Computed values

Calculations on ZnO (P63mc) with P on 2.78% of the Zn sites (1.2×10²¹ cm⁻³) (periodic array of neutral dopants, at the undoped r2SCAN lattice, site symmetry m, no spin-orbit coupling) with TASK on r²SCAN geometries (remark: not checked against measurements; another form is close in energy, and other methods may prefer it; one dopant per cell can't show mixed charge states) yield a n/ND of 1.
With harmonic transition-state theory on RPBE//rev-vdW-DF2, we obtain for MoCl₄(ads) → MoCl₃(ads) + Cl(ads) on tetragonal MoSi₂(112) (Si termination, Cl precoverage 8.1 nm⁻²) (periodic surface cell of 1.24 square nanometres) (remark: the surface itself rearranges; the layer has a lower arrangement that the search missed; may include a further rebuilding of the surface; no saddle, and the path may rise further; may be too fast, as any rise to the separated fragments isn't counted; the reactant is unbound in this method, so this means little) a log10(kf/s⁻¹) at 200 °C of -35.0, a log10(kf/s⁻¹) at 300 °C of -27.2 and a log10(kf/s⁻¹) at 400 °C of -21.8.
With transition-state theory on ωB97M-V//r²SCAN+rVV10, we obtain for the etch step (*N)HfF3 + HCl(g) → *NH + HfClF3(g) (HCl breaking the last Hf-N back bond; once the site has reacted with 2 HF; Hf in place of the reacting Si atom; the site also has a dative bond to *NH2) on β-Si₃N₄(0001) with a NH₂ coverage of 6.0 nm⁻² and a NH coverage of 6.0 nm⁻² (in-plane supercell area: 1.50 nm2) (remark: r2SCAN+rVV10 missed its lab check on barriers; a higher saddle may lie on the way) a lg(r/s⁻¹) per free surface site at 250 °C, starting from the gas at a pressure of 1 Torr of -6.3, a lg(r/s⁻¹) per free surface site at 600 °C, starting from the gas at a pressure of 1 Torr of -3.0, a log10 of the rate coefficient in s⁻¹ for crossing the activation barrier from the adsorbed state, 25 °C of -16.3, a log10 of the rate coefficient in s⁻¹ for crossing the activation barrier from the adsorbed state, 250 °C of -3.9 and a log10 of the rate coefficient in s⁻¹ for crossing the activation barrier from the adsorbed state, 600 °C of 2.8.
Calculations on single Cd atom on freestanding 1T-TiS₂ monolayer with one S vacancy in the top S layer (adsorption minimum, atom coming from beneath the sheet) with r²SCAN+rVV10 (remark: this method missed its lab check) yield a signed height from the midplane of the layer, positive above of -3.20 Å.
With optB88-vdW//rev-vdW-DF2, we obtain for the reaction Rh(Me-amd)(CO)2* → Rh(CO)2* + Me-amd* on Rh(111) precovered with 10.2 O per nm² (1.57 nm² cell, Me-amd: N,N'-dimethylacetamidinate) (remark: the same calculation in rev-vdW-DF2 missed its lab check on clean surfaces' barriers; DFT didn't follow the whole path; it binds differently on the clean surface) a coverage-induced shift of the transition-state energy from its clean-surface value, both relative to the gas phase of 2.34 eV.
Calculations on an N vacancy with added 2 F near the interface of Al2SiO5 on GaN(0001) (1.5 Å into the GaN from interface 1, the Ga face, (0001), of GaN against Al2SiO5) with HISS (remark: one site in one model; the defect moves or rebonds away from this site; includes a wider rearrangement of the stack; not checked against measurements) yield a passivation reaction energy relative to F₂ molecules, with the Fermi level at GaN midgap (negative if exothermic) of -6.22 eV and a passivation reaction energy (negative if exothermic) from 2 HF, releasing H2 (Fermi level at mid-gap of GaN) of -0.14 eV.
With PBE0-D3(BJ)/SMD//B3LYP-D4, we obtain for the aqueous-phase F⁻ attack that cleaves the Si–N bond of the SiN_x model cluster Si(OH)₃-NHSiH₃ (6 extra explicit H2O, [etchant] = 1 M, associative pathway) (remark: this method missed its lab check; in ωB97M-V/SMD it lies below a neighboring minimum, so is no barrier from that side) a G_rel of the 3rd TS (H transfer, T = 25 °C, zero at separated reactants) of 36.6 kJ mol⁻¹ and a TS4 Gibbs energy ΔG referenced to the separate reactants at 25 °C (Si–N bond rupture) of 29.6 kJ mol⁻¹.
With RPBE//rev-vdW-DF2, we obtain for NO on N(CH₃)₂/Mo(110) at a precoverage of 4.5 N(CH₃)₂/nm² (periodic surface cell of 1.12 square nanometres) (remark: the same calculation in rev-vdW-DF2 missed its lab check on clean surfaces; the layer rearranges into a higher form than its reference, and a lower one may exist) an adsorption energy (negative values indicate binding) of -2.37 eV and an adsorption energy penalty vs. the clean surface (positive = weaker binding) of 0.60 eV.
Calculations on Os dissolved in AuAl₂ (purple plague) (space group Fm3̄m) (chemical potentials bounded by the elemental phases or spontaneous vacancy formation, competing compounds not considered) with RPBE on r²SCAN geometries (remark: the same calculation in r2SCAN missed its lab check) yield an activation energy for Al-vacancy-mediated diffusion at equilibrium under Au-rich conditions, referenced to the most stable site of 3.37 eV and an equilibrium Ea for Al-vacancy-assisted diffusion from the ground-state site, Al-rich of 5.88 eV.
Calculations on a surface Si atom (bonded to Cl and 2 Ge, and to O of the adsorbate; 1.7 Å below the adsorbate-free surface's top heavy atom) beside adsorbed atomic O on Cl:Si₀.₅Ge₀.₅(100)-(2×1) with both atoms of every dimer singly Cl-terminated (0.82 nm⁻² coverage) with HSE06 ΔSCF on r²SCAN+rVV10 geometries (remark: one random arrangement of the alloy; a bond of the surface opens) yield an EB(Si 2p3/2) (adsorbate-free surface E_vac = 0, calibrated to one experimental line) of 106.99 eV and a XPS chemical shift of Si 2p3/2 from the substrate component of 1.56 eV.
With rev-vdW-DF2//r²SCAN+rVV10, we obtain for the reaction Ru(dmbd)(CO)3 → Ru(dmbd)(CO)2* + CO* (dissociative adsorption; dmbd = 2,3-dimethylbutadiene) on clean Al(111) (1.10 nm² simulation cell) (remark: not checked against measurements; a bond of the adsorbed molecule has already changed) an E_ads before reaction (negative = bound) of -0.44 eV.
With HSE06, we obtain for Fe on Y's site in cubic Y2O3 (space group Ia-3) (on the Y site with 6 O neighbours at a mean 2.28 Å, net spin 5 μB at charge 0 and 4 μB at charge -1) (remark: such values missed their lab check) a Franck–Condon shift dFC in charge state 0, from the geometry of charge state -1 of 1.23 eV, a Huang–Rhys S of the final charge state 0 after a vertical transition at the geometry of charge state -1 of 23, a ħω_eff, charge state q = 0, along the 0/-1 configuration coordinate of 51 meV, a Franck–Condon shift dFC in charge state -1, from the geometry of charge state 0 of 1.22 eV, a Huang–Rhys S of the final charge state -1 after a vertical transition at the geometry of charge state 0 of 24 and a ħω_eff, charge state q = -1, along the 0/-1 configuration coordinate of 46 meV.
Calculations on the reaction GaCl3(g) → GaCl2* + Cl* (dissociative adsorption) at the two atoms of one dimer (bare As and bare As) on clean AlAs(001) with a c(4×4)β surface reconstruction (the block's centre dimer, cell area 1.28 nm²) with r²SCAN+rVV10 (remark: so low a frequency is only rough) yield a lower bound on the imaginary frequency of the transition state of 81 cm-1.
With rev-vdW-DF2, we obtain for the band of the Si-O stretch of O bonded to Hf and Si (mixed with the Hf-O stretch of O bonded to Hf and Si; one mode per cell) at the reacting site before the step Hf-O-H* + ZnEt2 → Hf-O-ZnEt* + C2H6 (earlier: HfCl4 binds at O-H and loses Cl as HCl, then H2O replaces the grafted group's Cl with OH, releasing HCl (three times)) on α-cristobalite SiO₂(101) surface with 4.9 single silanol groups per nm² (slab model with a cell area of 1.6 nm²) a mean length of the bonds involved in the stretch of 1.621 Å.
Calculations on an interstitial Rh atom (Rhᵢ) in ZB gallium arsenide (total magnetic moment 1 μB for q = 0 and 0 μB for q = -1) with HISS yield a ΔQ (0/-1) of 8.95 amu^½ Å and a largest single-atom relaxation between charge states 0 and -1 of 0.83 Å.
Calculations on Be on In's site next to a vacancy of P in zinc-blende InP (space group F-43m) (charge +2, C3v symmetry, local vibrational mode: the 3rd highest of 4 found about its light atoms, in a phonon gap) with HSE06 at r²SCAN's lattice (remark: its lab check passed, but had no case like this; the defect has a further local mode, which wasn't calculated; further local modes may be missing) yield a harmonic frequency calculated in the 64-atom host supercell with one k-point of 265 cm-1.